Calculations on hcp Zn (started as Cmcm) with r²SCAN yield a phonon-limited basal-plane resistivity at 300 K of 5.923 uOhm cm, a c-axis resistivity due to electron-phonon scattering at 300 K of 6.967 uOhm cm, an e-ph coupling constant of 0.461 and an electronic MFP λe (T = 300 K) of 16.38 nm. As measured, Zn (P63/mmc) has a resistivity of 5.8 μΩ cm (hexagonal, single crystal, in the basal plane), a resistivity of 6 μΩ cm (along c, heading says room temperature, text says near 0 C) and an electron–phonon coupling constant of 0.38 (by McMillan's formula, from Tc and Debye temperature, mu* = 0.1). Calculations on Nb3Mo3PtAl (R3) with GGA-PBEsol (remark: doubtful) yield a phonon-limited basal-plane resistivity at 300 K of 229.7 uOhm cm, a c-axis resistivity due to electron-phonon scattering at 300 K of 199.8 uOhm cm, an e-ph coupling constant of 1.594 and an electronic MFP λe (T = 300 K) of 0.752 nm. With GGA-PBEsol, we obtain for PtAu (P4/nmm) a phonon-limited basal-plane resistivity at 300 K of 9.314 uOhm cm, a c-axis resistivity due to electron-phonon scattering at 300 K of 12.06 uOhm cm, an e-ph coupling constant of 0.409 and an electronic MFP λe (T = 300 K) of 11.72 nm. Measurements on Au0.5Pt0.5 (alloy) find a resistivity of 43.5 μΩ cm (quenched single-phase solid solution, approximate maximum near 50% Au). Calculations on AuCu3 (P63/mmc) with r²SCAN yield a phonon-limited basal-plane resistivity at 300 K of 4.260 uOhm cm, a c-axis resistivity due to electron-phonon scattering at 300 K of 2.908 uOhm cm, an e-ph coupling constant of 0.199 and an electronic MFP λe (T = 300 K) of 25.00 nm. Measurements on AuCu3 (Pm-3m) find a resistivity of 4 μΩ cm (atomically ordered). Measurements on AuCu3 (Pm-3m) find a resistivity of 4.27 μΩ cm (293 K, atomically ordered). Measurements on AuCu3 (ordered, Pm-3m) find an electron–phonon coupling constant of 0.13 (4.2 K, ordered (annealed) alloy, point-contact lambda derived from spectra, point-contact spectroscopy). With r²SCAN, we obtain for MoRuSi (I4mm) a phonon-limited basal-plane resistivity at 300 K of 30.19 uOhm cm, a c-axis resistivity due to electron-phonon scattering at 300 K of 60.63 uOhm cm, an e-ph coupling constant of 0.990 and an electronic MFP λe (T = 300 K) of 4.282 nm. With r²SCAN, we obtain for RhPd (P-3m1) a phonon-limited basal-plane resistivity at 300 K of 15.96 uOhm cm, a c-axis resistivity due to electron-phonon scattering at 300 K of 17.14 uOhm cm, an e-ph coupling constant of 0.476 and an electronic MFP λe (T = 300 K) of 3.914 nm. With GGA-PBEsol, we obtain for AlSc2Zr (P4/mmm) (on the lattice of MgSc2Zr) a phonon-limited basal-plane resistivity at 300 K of 55.55 uOhm cm, a c-axis resistivity due to electron-phonon scattering at 300 K of 101.6 uOhm cm, an e-ph coupling constant of 0.511 and an electronic MFP λe (T = 300 K) of 2.556 nm. With GGA-PBEsol, we obtain for TaAgPtPd (I-4m2) (on the lattice of TaRhPtPd) a phonon-limited basal-plane resistivity at 300 K of 38.93 uOhm cm, a c-axis resistivity due to electron-phonon scattering at 300 K of 88.59 uOhm cm, an e-ph coupling constant of 0.687 and an electronic MFP λe (T = 300 K) of 4.138 nm.